At the HSE06 level, interstitial C near the interface of SiO2 on the polar faces of 4H-SiC (model 3) (0.6 Å into the amorphous SiO2 from interface 2, the C face, (000-1), of 4H-SiC against SiO2, bonded to 1 C + 1 O at charge +2, bonded to 1 C + 1 H + 1 O + 1 Si at charge -2) (remark: one site in one model; a metastable level; includes a wider rearrangement of the stack; the defect moves or rebonds away from this site; this method missed its lab check; includes rebonding) shows an ε_vert(-2 → -1) − E_VBM of 4H-SiC of 1.37 eV, an E(q = -1, geometry of q = -2) − E(q = -1, relaxed geometry) of 1.70 eV and a total mass-weighted displacement, -1/-2 of 21.7 amu^½ Å. According to HSE06, V_Si near the Al2O3/4H-SiC(0001) interface (0.8 Å into the 4H-SiC from interface 1, the Si face, (0001), of 4H-SiC against Al2O3, at a site bonded to 3 C + 1 O) (remark: one site in one model; a metastable level; the defect moves or rebonds away from this site; not converged with the cell's size; this method missed its lab check) has an ε_vert(-3 → -4) − E_VBM of 4H-SiC of 1.91 eV, an E(q = -4, geometry of q = -3) − E(q = -4, relaxed geometry) of 0.54 eV, an ε_vert(-4 → -3) − E_VBM of 4H-SiC of 0.96 eV, an E(q = -3, geometry of q = -4) − E(q = -3, relaxed geometry) of 0.41 eV and a total mass-weighted displacement, -3/-4 of 1.4 amu^½ Å.